Nb5B6 in Cmmm, upper face (001), I parallel to the (001) plane and ⊥ [100], single grain, diffuse surfaces (p = 0), lattice parameters with a less than b by r2SCAN + a Boltzmann size-effect model (remark: not checked against measurements; its bulk resistivity comes from a calculation that missed its lab check) → resistivity of a 5 nm wide square wire at 295 K 33.2 μΩ-cm, resistivity of a 10 nm wide square wire at 295 K 22.6 μΩ-cm, resistivity of a 20 nm wide square wire at 295 K 17.3 μΩ-cm
BePd3 in Cmcm, orientation-averaged, single crystal, diffuse surface scattering (p = 0) by r2SCAN+SOC + a Boltzmann size-effect model (remark: not checked against measurements; its bulk resistivity comes from a calculation that missed its lab check) → resistivity of a 5 nm wide square wire at 295 K 31.1 μΩ-cm, resistivity of a 10 nm wide square wire at 295 K 18.6 μΩ-cm, resistivity of a 20 nm wide square wire at 295 K 12.2 μΩ-cm, resistivity of a 50 nm wide square wire at 295 K 8.32 μΩ-cm